Calculated properties

Q: What does r2SCAN meta-GGA give for Ca4PdAg (C2/c)?
A: The mean Bader atomic volume of calcium is 19.8 Å3, the mean Bader atomic volume of palladium is 44.3 Å3 and the mean Bader atomic volume of silver is 58.1 Å3.

Task: estimate the r2SCAN meta-GGA result for CaPt3Al5 (Pnma).
Answer: mean Bader atomic volume of calcium 13.5 Å3, mean Bader atomic volume of platinum 35.2 Å3 and mean Bader atomic volume of aluminum 7.1 Å3

Task: estimate the r2SCAN meta-GGA result for double perovskite barium holmium niobate.
Answer: mean Bader atomic volume of barium 22.9 Å3, mean Bader atomic volume of holmium 12.4 Å3, mean Bader atomic volume of niobium 8.7 Å3 and mean Bader atomic volume of oxygen 13.9 Å3

Q: What does r2SCAN meta-GGA give for Ta2SiH (I4/mcm)?
A: The mean Bader atomic volume of tantalum is 14.5 Å3, the mean Bader atomic volume of silicon is 16.2 Å3 and the mean Bader atomic volume of hydrogen is 4.5 Å3.